DFT results

HfZrTiS2Se4 [Cm] by HSE06+D3(BJ) → computed electronic band gap 0.85 eV
cubic ZnAg3 [No. 221] by HSE → computed electronic band gap 0.00 eV
GeSi6C [P3m1], +1% biaxial strain in the (0001) plane by GFN1-xTB (tight binding) → computed electronic band gap 0.24 eV
monoclinic Sn2LiI5 [No. 5], +1% uniaxial strain along [100] by r²SCAN → computed electronic band gap 1.43 eV
tetragonal HgMgTe2 [No. 122] by HSE → computed electronic band gap 1.57 eV
cubic SnIrNb [No. 216], +1.6% biaxial strain in the (001) plane, other dimensions held by WC → computed electronic band gap 0.56 eV
rhombohedral KO3At [No. 161] by HSE → computed electronic band gap 2.71 eV
rhombohedral SnSi3 [No. 160] by GGA-PBEsol (remark: doubtful: the gap is so narrow that the bands may be crossed or inverted) → computed electronic band gap 0.06 eV
monoclinic NbTaAsP3 [No. 8] by AM05 → computed electronic band gap 0.00 eV
CoAg3C6P6 [P-31m] by r²SCAN → computed electronic band gap 1.65 eV
BaAuZn2 [R-3m] by HISS+SOC → computed electronic band gap 0.00 eV
orthorhombic PdSiSO2 [No. 51], at 4 GPa by DFT-LDA → computed electronic band gap 0.00 eV
monoclinic SnIrTe4 [No. 12], +4.5% uniaxial strain along [001], other dimensions held by rev-vdW-DF2 → computed electronic band gap 0.00 eV
hexagonal AlHf2 [No. 194], on the lattice of Nb2Al by HSE → computed electronic band gap 0.00 eV
In2Au4AsBi [I4/mmm] by HSE (remark: doubtful: it relaxed to a cell whose proportions differ from the given one's by over 8%) → computed electronic band gap 0.00 eV
hexagonal MgBaOS [No. 186], on the lattice of BaCdOS by PBEsol+U → computed electronic band gap 3.06 eV
rhombohedral TaTlF6 [No. 166] by r²SCAN → computed electronic band gap 5.45 eV
orthorhombic WTa2Si6 [No. 21] by TPSS → computed electronic band gap 0.00 eV
orthorhombic GaZn2LiSr [No. 44] by HSE12+SOC → computed electronic band gap 0.00 eV
tetragonal AlTiRu [No. 107] by GGA-PBEsol (remark: doubtful: it relaxed to a cell whose proportions differ from the given one's by over 8%) → computed electronic band gap 0.00 eV
NaGeO6I [P312] by HSE → computed electronic band gap 4.72 eV
orthorhombic TiZrGe2O8 [No. 71], at 10 GPa by r²SCAN → computed electronic band gap 2.05 eV
orthorhombic AlAgMo3Nb3 [No. 25] by HSE → computed electronic band gap 0.00 eV
cubic TiC, -1.5% uniaxial strain along [001] by HSE03 → computed electronic band gap 0.00 eV